GaB3As3Sb in P3m1, trigonal | optB88-vdW (remark: doubtful: the gap is so narrow that the bands may be crossed or inverted) | theoretical band gap: 0.1 eV
SrPtZn2 in R3m, rhombohedral | PBEsol | theoretical band gap: 0.0 eV